DFT results

Task: estimate the r2SCAN with half a core hole result for an O atom (neighbours Zn at 1.93 Å (which has 4 O), Zn at 1.94 Å (3 O), Zn at 1.98 Å (4 O), In at 2.34 Å (6 O)) in a-InGaZnO4 cooled at a rate of 270 × 10¹² K/s (pristine, quenched model 6, 1 eV broadening, energies calibrated against the measured ZnO peak) (remark: such values missed their lab check; a learned potential made the glass).
Answer: oxygen K-edge photoabsorption onset (defined by σ reaching 0.25 Mb) 531.93 eV, absorption-weighted mean photon energy ⟨E⟩ at the O K edge from 528 to 548 eV 538.82 eV, oxygen K-edge absorption peak energy (1st of 5 peaks) 534.8 eV, O K-edge absorption peak energy (2nd of 5 peaks) 536.9 eV, O K-edge XAS peak energy E_peak (3rd of 5) 540.6 eV and O K-edge XANES peak energy (peak 4 of 5) 542.4 eV